Simulation summary

Task: estimate the PBEsol+D3 result for P at the N position (P_N) (site 2 of 5) in In3Ga3N5As (space group P3m1, no. 156) (1/20 substitution) (remark: doubtful: it includes the strain energy of another functional's geometry).
Answer: substitution energy 1.50 eV

Q: What does MS-B86bl give for S substituting for Se (site 6 of 7) in Hf3Zr2Se7Te3 (space group P3m1) (1 in 21) (remark: doubtful: it includes the strain energy of another functional's geometry)?
A: The substitution energy is -0.32 eV.

Q: What does PBEsol give for P substituting for N in ScZrN (space group P3m1) (1 in 9)?
A: The substitution energy is 1.87 eV.

Q: What does HSE06 give for Bi at the Sb position (Bi_Sb) in ordered ZnSiAs1.5Sb0.5 (space group C2, no. 5) (1/4 substitution) (remark: doubtful: it includes the strain energy of another functional's geometry)?
A: The substitution energy is 0.56 eV.

Q: What does MACE-MPA-0 (machine-learned potential) give for Si substituting for Ga (site 1 of 2) in InGa2Al2Sb5 (space group Cm) (1 in 6)?
A: The substitution energy is 0.99 eV.

Q: What does HSE06 give for As at the Sn position (As_Sn) in La5Sn2O12 (space group C2/m, no. 12) (1/4 substitution) (remark: doubtful: it includes the strain energy of another functional's geometry)?
A: The substitution energy is -1.80 eV.

Q: What does PBEsol give for Te at the Sb position (Te_Sb) in InSb (space group P3m1, no. 156) (1/18 substitution) (remark: doubtful: it includes the strain energy of another functional's geometry)?
A: The substitution energy is -0.17 eV.

Task: estimate the optB88-vdW result for Bi at the Sn position (Bi_Sn) (site 1 of 2) in ZrSnS4 (space group P1, no. 1) (1/4 substitution) (remark: doubtful: it includes the strain energy of another functional's geometry).
Answer: substitution energy 0.60 eV